* double perovskite OsNiLa2O6: DFT-r2SCAN ⟨γ⟩_Wulff 1.344 J/m2, dominant facet family's share of the equilibrium crystal shape (ECS) area 18 %, degree of flatness of the equilibrium particle shape 1.04, degree of elongation of the equilibrium particle shape 1.05, equilibrium morphology sphericity 0.95, 5 nm particle formation energy -2.326 eV/atom
* rhombohedral Fe6VGe in R-3m, No. 166: DFT-r2SCAN ⟨γ⟩_Wulff 2.20 J/m2, degree of flatness of the equilibrium particle shape 1.06, degree of elongation of the equilibrium particle shape 1, equilibrium morphology sphericity 0.96, 5 nm particle formation energy 0.121 eV/atom